First-principles data

- amorphous oxide with a metal composition of In:Ga:Zn = 2:1:1, O atom (bonded to 2 In, 1 Ga and 1 Zn; 3.50 Å from the defect) at interstitial H (charge -1; as a hydroxyl; nearest metals Ga at 2.5 Å, Ga at 2.6 Å, In at 2.7 Å, In at 2.7 Å and In at 2.8 Å): HSE06 on r2SCAN geometries (remark: such values missed their lab check; a learned potential made the glass; metals trap two of the electrons, and in HSE06 such forms are almost never as stable as charge +1; includes a lasting rearrangement of the glass) ¹⁷O quadrupole coupling constant (C_Q) -2.95 MHz
- amorphous In-Ga-Zn oxide (In:Ga:Zn = 2:2:1), O atom (of a hydroxyl; neighbours Zn at 1.99 Å (which has 4 O), In at 2.12 Å (6 O), In at 2.55 Å (6 O); H at 0.985 Å; 0.98 Å from the defect) at interstitial H (charge +1; as a hydroxyl; nearest metals Zn at 2.5 Å, Zn at 2.7 Å, Ga at 2.8 Å, In at 2.8 Å and In at 2.9 Å): r2SCAN (remark: such values missed their lab check; a learned potential made the glass) ¹⁷O quadrupole coupling constant (C_Q) -5.48 MHz, quadrupolar asymmetry parameter η$_{Q}$ 0.49
- amorphous InGaZnO4 (cooled at 3 K/ps), O atom (bonded to 1 In, 1 Ga and 2 Zn at 1.91 to 2.33 Å), defect-free, quenched sample 1: LAK on r2SCAN geometries (remark: such values missed their lab check; a learned potential made the glass) ¹⁷O quadrupole coupling constant (C_Q) 3.52 MHz
- amorphous oxide with a metal composition of In:Ga:Zn = 1:3:2, O atom (bonded to 1 In and 2 Ga; 3.66 Å from the defect) at interstitial H (charge +1; as a hydroxyl; nearest metals Zn at 2.4 Å, Zn at 2.5 Å, Ga at 2.6 Å, Zn at 2.7 Å and In at 2.7 Å): r2SCAN (remark: such values missed their lab check; a learned potential made the glass) ¹⁷O quadrupole coupling constant (C_Q) 4.55 MHz, quadrupolar asymmetry parameter η$_{Q}$ 0.46